the gas-phase dissociation PdCl2 → PdCl + Cl; ωB97M-V//ωB97X-D3(BJ) (remark: not checked against measurements); energy required to break the bond at T = 0 K 2.08 eV